Simulation summary

1. the reaction CHCCHCHO* → CCHCHO* + CH* on Pt(111): rev-vdW-DF2 (remark: the saddle has no imaginary mode on a rigid slab) breaking C–C bond length in the transition state 1.90 Å, Q_ads^TS (Bader, net) -0.45 e, ZPE correction to the forward barrier -0.05 eV
2. elementary step CCHCHCC* → CCHCHC* + C* over Rh(211) in the presence of 16.9 preadsorbed O* per nm², simulation cell of 1.07 nm² in the surface plane: rev-vdW-DF2 (remark: the layer has a lower arrangement that the search missed; the barrier may be too high, as the path starts above the reactants' lowest state; the surface itself rearranges; the layer rearranges into a lower form than its reference; may include a further rebuilding of the surface; the layer is metastable; the barrier may be too low, as DFT didn't follow the whole path) breaking C–C bond length in the transition state 2.03 Å, magnitude of the TS imaginary frequency with the slab atoms held fixed 122 cm-1, Q_ads^TS (Bader, net) -0.68 e, ZPE correction to the forward barrier -0.06 eV